* In3VO6 [Ia-3], ion: Cu, by: interstitial, directions: 1: a learned potential (on structures that it relaxed and DFT didn't) E$_m$ (Cu_i, lowest-barrier path, MLIP) 0.341 eV
* Ga3AlN4 [Pmn21], ion: Cu, by: interstitial, directions: 1: a learned potential (on structures that it relaxed and DFT didn't) E$_m$ (Cu_i, lowest-barrier path, MLIP) 0.923 eV
* lead zirconate titanate 50/50 (Pb$_2$ZrTiO$_6$) [P4mm, #99], ion: Cu, by: interstitial, directions: 1: a learned potential (on structures that it relaxed and DFT didn't) E$_m$ (Cu_i, lowest-barrier path, MLIP) 0.82 eV
* Ti$_2$GeO$_6$ [P4$_2$/mnm, #136], ion: Cu, by: interstitial, directions: 1: a learned potential (on structures that it relaxed and DFT didn't) E$_m$ (Cu_i, lowest-barrier path, MLIP) 0.895 eV
* beta-dialuminium titanium pentaoxide [Cmcm, #63], ion: Cu, by: interstitial, directions: 1: a learned potential (on structures that it relaxed and DFT didn't) E$_m$ (Cu_i, lowest-barrier path, MLIP) 1.268 eV
* spinel CdFe2O4 [Fd-3m], ion: Cu, by: interstitial, directions: 1: a learned potential (on structures that it relaxed and DFT didn't) (remark: here with no correction for the supercell's size) E$_m$ (Cu_i, lowest-barrier path, MLIP) 0.289 eV
* neodymium zirconium oxide (Nd$_2$Zr$_2$O$_7$) [Fd-3m, #227], ion: Cu, by: interstitial, directions: 1: a learned potential (on structures that it relaxed and DFT didn't) E$_m$ (Cu_i, lowest-barrier path, MLIP) 1.256 eV
* Bi2Fe4O9 [Pbam], ion: Cu, by: interstitial, directions: 1: a learned potential (on structures that it relaxed and DFT didn't) E$_m$ (Cu_i, lowest-barrier path, MLIP) 0.856 eV